Simulation summary

According to SCAN, β-NaS (-3% biaxial strain in the (11-20) plane) has an orientationally averaged effective hole mass (harmonic average) of 0.930 m_e.
According to r2SCAN+D3(BJ), SnSi2C3 in P3m1 has an orientationally averaged effective hole mass (harmonic average) of 0.492 m_e.
According to GLLB-SC, SiO2 in C2 (remark: doubtful) has an orientationally averaged effective hole mass (harmonic average) of 5.884 m_e.
At the DFT (PBE) level, GeSi3O8 in C2/m shows an orientationally averaged effective hole mass (harmonic average) of 1.299 m_e.
At the PBEsol+D3 level, the magnesium zinc selenide Mg5ZnSe6 in Cmmm shows an orientationally averaged effective hole mass (harmonic average) of 0.503 m_e.
At the DFT-LDA level, ScGa2PO7 in Cm (-1.5% uniaxial strain along [010]) (remark: doubtful) shows an orientationally averaged effective hole mass (harmonic average) of 7.274 m_e.
At the DFT (PBE) level, the hafnium zirconium fluoride HfZrF8 in P2 (remark: doubtful) shows an orientationally averaged effective hole mass (harmonic average) of 2.931 m_e.
According to WC, ferroelectric orthorhombic HfO2 (+0.8% biaxial strain in the (010) plane) has an orientationally averaged effective hole mass (harmonic average) of 1.931 m_e, a strain energy E_s of 1.748 meV per atom and a mean biaxial stress (tension positive) of 3.170 GPa.
At the DFT-LDA level, Sn3S5Se in P3m1 shows an orientationally averaged effective hole mass (harmonic average) of 0.539 m_e.
At the PW91 level, Hf3ZrO8 in P-42m (remark: doubtful) shows an orientationally averaged effective hole mass (harmonic average) of 1.743 m_e.
According to DFT-LDA, Hf2SnSiO8 in I-4m2 (+2% biaxial strain in the (100) plane) (remark: doubtful) has an orientationally averaged effective hole mass (harmonic average) of 1.658 m_e.
According to RPBE, LiBiHfZrO6 in I-4 has an orientationally averaged effective hole mass (harmonic average) of 1.547 m_e.
At the DFT (PBEsol) level, HInO2 in Pmn21 (+3% uniaxial strain along [001]) (remark: doubtful) shows an orientationally averaged effective hole mass (harmonic average) of 1.641 m_e.
According to DFT-LDA, Sb2S3 in R-3m (-1% biaxial strain in the (0001) plane) (remark: doubtful: the gap is so narrow that the bands may be inverted) has an orientationally averaged effective hole mass (harmonic average) of 0.236 m_e.
According to r2SCAN meta-GGA, Sc2BiAlO6 in R3 has an orientationally averaged effective hole mass (harmonic average) of 1.935 m_e.
According to rev-vdW-DF2, Li5PS4Cl2 in Amm2 (-0.75% uniaxial strain along [010]) has an orientationally averaged effective hole mass (harmonic average) of 1.330 m_e, a strain energy E_s of 0.150 meV per atom and an axial stress under uniaxial loading (tensile positive) of -0.321 GPa.